First-principles data

CCSD(T)//ωB97X-D3(BJ) predicts that the gas-phase electron-impact dissociative ionization e + W(CO)₃(N₂) → W(CO)₃⁺ + N₂ + 2e (remark: not checked against measurements) has a thermochemical threshold Eth(0 K) of 9.02 eV.
ωB97M-V//ωB97X-D3(BJ) predicts that the gas-phase dissociative electron attachment e⁻ + Hf(OMe)4(NMe3) → Hf(OMe)4⁻ + NMe3 (remark: not checked against measurements) has a thermochemical threshold Eth(0 K) of 1.58 eV.
PBE0-D3(BJ)//ωB97X-D3(BJ) predicts that the gas-phase dissociative ionization e⁻ + MoF₅(hmds) → MoF₅⁺ + hmds + 2 e⁻ (hmds: bis(trimethylsilyl)amido) (remark: not checked against measurements) has a thermochemical threshold Eth(0 K) of 12.43 eV.
ωB97M-V//ωB97X-D3(BJ) predicts that the gas-phase ion-pair formation e⁻ + InCl2(SMe) → InCl2⁻ + SMe⁺ (rearranged) + e⁻ (remark: not checked against measurements) has a thermochemical threshold Eth(0 K) of 7.35 eV.
r2SCAN-D4//ωB97X-D3(BJ) gives the gas-phase dissociative ionization e⁻ + LaCl2(NMe2) → LaCl2 + NMe2⁺ (rearranged) + 2 e⁻ (remark: not checked against measurements) a thermochemical threshold Eth(0 K) of 9.47 eV.
ωB97M-V//ωB97X-D3(BJ) gives the gas-phase ion-pair formation e⁻ + SnH(NMe2) → SnH⁻ + NMe2⁺ (rearranged) + e⁻ (remark: not checked against measurements) a thermochemical threshold Eth(0 K) of 7.32 eV.
PBE0-D3(BJ)//ωB97X-D3(BJ) predicts that the gas-phase dissociative ionization e⁻ + YCl2(OtBu) → YCl(OtBu) + Cl⁺ + 2 e⁻ (remark: not checked against measurements) has a thermochemical threshold Eth(0 K) of 18.18 eV.
PBE0-D3(BJ)//ωB97X-D3(BJ) gives ion-pair production in the gas phase (e + Cr(C₆H₆)(CO)₃ → CO⁺ + Cr(C₆H₆)(CO)₂⁻ + e) (remark: not checked against measurements; the double hybrid and the other functionals disagree) a thermochemical threshold Eth(0 K) of 15.00 eV.
ωB97M-V//ωB97X-D3(BJ) gives the gas-phase dissociative ionization e⁻ + S(NHMe)(NEtMe) → S(NEtMe)⁺ + NHMe + 2 e⁻ (remark: not checked against measurements) a thermochemical threshold Eth(0 K) of 9.82 eV.
r2SCAN-D4//ωB97X-D3(BJ) predicts that the gas-phase dissociative electron attachment e⁻ + P(NH2)(OtBu)2 → P(OtBu)2⁻ + NH2 (remark: not checked against measurements) has a thermochemical threshold Eth(0 K) of 2.82 eV.
ωB97M-V//ωB97X-D3(BJ) predicts that the gas-phase dissociative electron attachment e⁻ + W(CO)4(py) → W(CO)3(py)⁻ + CO (py: pyridine) (remark: not checked against measurements) has a thermochemical threshold Eth(0 K) of 0.02 eV.
B2GP-PLYP-D3(BJ)//ωB97X-D3(BJ) predicts that the gas-phase dissociative electron attachment e⁻ + AsH(NEtMe)2 → As(NEtMe)2⁻ + H (remark: not checked against measurements) has a thermochemical threshold Eth(0 K) of 2.00 eV.
B2GP-PLYP-D3(BJ)//ωB97X-D3(BJ) predicts that the gas-phase dissociative ionization e⁻ + Co(CO)(NO)(py) → Co(NO)(py)⁺ (rearranged) + CO + 2 e⁻ (py: pyridine) (remark: not checked against measurements; a ground state's spin is unsure) has a thermochemical threshold Eth(0 K) of 7.10 eV.
B2GP-PLYP-D3(BJ)//ωB97X-D3(BJ) gives the gas-phase dissociative ionization e⁻ + ScH(tBu)2 → Sc(tBu)2⁺ (rearranged) + H + 2 e⁻ (remark: not checked against measurements) a thermochemical threshold Eth(0 K) of 8.00 eV.
ωB97M-V//ωB97X-D3(BJ) predicts that the gas-phase dissociative electron attachment e⁻ + LaH(tBu)2 → La(tBu)2⁻ (rearranged) + H (remark: not checked against measurements) has a thermochemical threshold Eth(0 K) of 2.41 eV.
CCSD(T)//ωB97X-D3(BJ) gives the gas-phase dissociative ionization e⁻ + Si(CH2tBu)F3 → Si(CH2tBu)F2 + F⁺ + 2 e⁻ (remark: not checked against measurements) a thermochemical threshold Eth(0 K) of 24.41 eV.
r2SCAN-D4//ωB97X-D3(BJ) predicts that the gas-phase dissociative electron attachment e⁻ + BMe2(NC4H8) → BMe(NC4H8) + CH3⁻ (ligand: pyrrolidino) (remark: not checked against measurements) has a thermochemical threshold Eth(0 K) of 4.17 eV.
PBE0-D3(BJ)//ωB97X-D3(BJ) predicts that the gas-phase ion-pair formation e⁻ + Sb(SMe)3 → Sb(SMe)2⁺ + SMe⁻ + e⁻ (remark: not checked against measurements) has a thermochemical threshold Eth(0 K) of 7.53 eV.
CCSD(T)//ωB97X-D3(BJ) predicts that the gas-phase dissociative electron attachment e⁻ + Rh(Me-amd) → Rh⁻ + Me-amd (Me-amd: N,N'-dimethylacetamidinato) (remark: not checked against measurements; a ground state's spin is unsure; spin-contaminated; an atom's spin-orbit lowering may be too small) has a thermochemical threshold Eth(0 K) of 1.90 eV.
PBE0-D3(BJ)//ωB97X-D3(BJ) gives the gas-phase dissociative ionization e⁻ + Mo(acac)3 → Mo(acac)2 + acac⁺ (rearranged) + 2 e⁻ (acac: acetylacetonato) (remark: not checked against measurements) a thermochemical threshold Eth(0 K) of 12.33 eV.
CCSD(T)//ωB97X-D3(BJ) gives the gas-phase EI fragmentation ReO₂F₃ + e⁻ → [ReOF₃]⁺ + O + 2e⁻ (remark: not checked against measurements; some of this molecule's thresholds have a large triples correction) a thermochemical threshold Eth(0 K) of 15.47 eV.
ωB97M-V//ωB97X-D3(BJ) predicts that the gas-phase dissociative electron attachment e⁻ + WF6(thf) → WF5(thf)⁻ + F (thf: tetrahydrofuran) (remark: not checked against measurements) has a thermochemical threshold Eth(0 K) of 2.03 eV.
PBE0-D3(BJ)//ωB97X-D3(BJ) gives the gas-phase ion-pair formation e⁻ + Mo(vtms)(CO)5 → Mo(vtms)(CO)4⁻ + CO⁺ + e⁻ (vtms: vinyltrimethylsilane) (remark: not checked against measurements) a thermochemical threshold Eth(0 K) of 13.68 eV.
CCSD(T)//ωB97X-D3(BJ) gives dissociative ionization of gaseous FeI₂(CO)₂ into FeI(CO)₂ + I⁺ + 2 e⁻ by electron impact (remark: not checked against measurements; includes a large, rough spin-orbit shift; a ground state's spin is unsure) a thermochemical threshold Eth(0 K) of 12.39 eV.
PBE0-D3(BJ)//ωB97X-D3(BJ) predicts that the gas-phase dissociative ionization e⁻ + La(NMe2)2(OH) → La(NMe2)2⁺ + OH + 2 e⁻ (remark: not checked against measurements) has a thermochemical threshold Eth(0 K) of 9.61 eV.
CCSD(T)//ωB97X-D3(BJ) predicts that the gas-phase dissociative electron attachment e⁻ + BMe2(NEt2) → BMe2 + NEt2⁻ (remark: not checked against measurements) has a thermochemical threshold Eth(0 K) of 4.60 eV.
B2GP-PLYP-D3(BJ)//ωB97X-D3(BJ) predicts that the gas-phase dissociative electron attachment e⁻ + Si(OMe)3(dmp) → Si(OMe)2(dmp) + OCH3⁻ (dmp: 3-dimethylaminopropyl) (remark: not checked against measurements) has a thermochemical threshold Eth(0 K) of 3.60 eV.
CCSD(T)//ωB97X-D3(BJ) gives electron attachment to an isolated Mn(O₂CH)₂ molecule with dissociation into neutral Mn(O₂CH) and the O₂CH⁻ anion (remark: not checked against measurements) a thermochemical threshold Eth(0 K) of 1.53 eV.
ωB97M-V//ωB97X-D3(BJ) predicts that the gas-phase dissociative ionization TeH(hmds) + e⁻ → TeH + hmds⁺ (rearranged) + 2 e⁻ (hmds: bis(trimethylsilyl)amido) (remark: not checked against measurements) has a thermochemical threshold Eth(0 K) of 7.84 eV.
PBE0-D3(BJ)//ωB97X-D3(BJ) predicts that ion-pair production in the gas phase (e + Mn(SiH₃)(CO)₅ → CO⁺ + Mn(SiH₃)(CO)₄⁻ + e) (remark: not checked against measurements) has a thermochemical threshold Eth(0 K) of 13.29 eV.
B2GP-PLYP-D3(BJ)//ωB97X-D3(BJ) gives the gas-phase dissociative ionization e⁻ + MoCl5(OSiMe3) → MoCl4(OSiMe3)⁺ + Cl + 2 e⁻ (remark: not checked against measurements) a thermochemical threshold Eth(0 K) of 9.84 eV.
ωB97M-V//ωB97X-D3(BJ) gives the gas-phase dissociative ionization e⁻ + Se(tBu)2 → Se(tBu)⁺ + tBu + 2 e⁻ (remark: not checked against measurements) a thermochemical threshold Eth(0 K) of 10.74 eV.